First-principles data

Formula, Symmetry, System, Theory, Formation energy [eV/atom]
AuAlTeO₆, "C2/m, no. 12", without spin polarization, r2SCAN, -1.30
CuTiS₂, "P3m1, no. 156", -, r2SCAN, -1.07
Cr2RuS5, C2/c, -, r²SCAN+rVV10, -0.76
double perovskite Nd₂CoMnO₆, -, -, r²SCAN+U, -2.80
Sc₂Ta₃Ir₅, "P3̄m1, no. 164", -, r2SCAN, -0.59
TlCa₃N₃, "P4/mmm, no. 123", -, r2SCAN, -0.58
Fe₂GaCrO₆, "Cm, no. 8", -, r²SCAN+U, -1.96
Mn₂Au₃Si, "P2₁/m, no. 11", -, r2SCAN, -0.24
CeScCdH₇, "P4/nmm, no. 129", -, r²SCAN+rVV10, -0.39
Fe3Co2Al3, R3m, -, r2SCAN, -0.25
GeTeSe4, R-3m, -, r²SCAN+rVV10, -0.02
MgPtMoO₆, "P2/c, no. 13", -, r2SCAN, -1.84
Mo₃GaC₂, "P6̄m2, no. 187", without spin polarization, r2SCAN, -0.10
CuZr₂O₅, "P2₁, no. 4", -, r2SCAN, -2.96
LaFeSiH, "Pnma, no. 62", -, r2SCAN, -0.45
CBi2, P-3m1, -, HSE06+D3, 0.05
HfMoFeCo₃Al₂, "Pmm2, no. 25", -, PBEsol, -0.38
NbV3Mn6, P4/mmm, -, r2SCAN, -0.13
Ti₃SiO₆, "P1̄, no. 2", -, r²SCAN+U, -3.02
VWSi₂, "P2₁/m, no. 11", -, r2SCAN, -0.25
Co₃Cu₅, "R3̄m, no. 166", -, r2SCAN, 0.04
ZnBe₂S₃, "P6₁, no. 169", -, r²SCAN+rVV10, -1.13
Mg6Ti8N7, P-3m1, -, r2SCAN, -1.30
InHfSbS5, Pnma, -, r2SCAN, -0.98